YNi2TaO6 [R3] by r²SCAN → E_form -2.53 eV atom⁻¹
ordered PbMg0.5Hg0.5Te2 [Cmmm] by r²SCAN → E_form -0.45 eV atom⁻¹
Ti3Si [Fm-3m] by PBEsol → E_form -0.37 eV atom⁻¹
ordered W0.5Mo0.5Se0.25Te1.75 [P3m1] by HSE06 (remark: doubtful: it includes the strain energy of another functional's geometry) → E_form -0.27 eV atom⁻¹
Ge5S2Se2Te [R3m] by PBEsol (remark: doubtful: it relaxed to a cell whose proportions differ from the given one's by over 8%) → E_form -0.21 eV atom⁻¹
Co2Cu4Al9 [P-3m1] by r²SCAN → E_form -0.33 eV atom⁻¹
ordered In0.5Ga0.5Al2Bi2P [Cm] by r²SCAN → E_form -0.12 eV atom⁻¹
Fr3HBr2 [P-3m1] by PET-MAD-S 1.6+D3(BJ) (machine-learned potential) → E_form -1.39 eV atom⁻¹
ScTaRuIn [P4mm] by PET-MAD-S 1.6 (machine-learned potential) → E_form -0.38 eV atom⁻¹
TeSe3O8 [C2] by PBEsol → E_form -0.85 eV atom⁻¹
Hf4NbCN4 [R3m] by r²SCAN → E_form -1.69 eV atom⁻¹
HfRuNi4 [F-43m] by PBEsol → E_form -0.27 eV atom⁻¹